Computed values

Formula & Space group & System & Functional & Remark & Result \\
\hline
Na$_4$CdAs$_2$ & R$\bar{3}$m & neutral point defect $\mathrm{V_{Na}}$ (10-fold site), 28-atom cell, μ$_i$ = μ$_i$(pure element) & PBEsol & - & defect formation enthalpy ΔH$_f$ 1.7 eV \\
Y$_2$Sc$_2$Sb$_3$Te & Cmmm & - & PET-OMat-S (machine-learned potential) & - & polycrystalline shear modulus in the Voigt-Reuss-Hill approximation 32.70 GPa; E$_{VRH}$ 83.01 GPa; Γ-point frequency of the computational cell's topmost phonon branch 190.7 cm-1; formation energy referenced to the Cmmm phases of Sc$_4$Sb$_3$Te and Y$_4$Sb$_3$Te 31.08 meV per atom; ν$_H$ 0.269; polycrystalline P-wave velocity 4.275 km s⁻¹ \\
Sr$_6$TiO$_8$ & Fm$\bar{3}$m & point defect $\mathrm{K_{Sr}}$, 1 in every 12 substituted & r2SCAN & doubtful & total spin moment m$_s$ of the cell 0.999 Bohr magnetons \\
In$_4$BSb$_5$ & Cm & neutral point defect $\mathrm{O_{i}}$, 30-atom cell, μ$_i$ = μ$_i$(pure element) & TM & doubtful: it includes the strain energy of another functional's geometry & defect formation enthalpy ΔH$_f$ -3.3 eV \\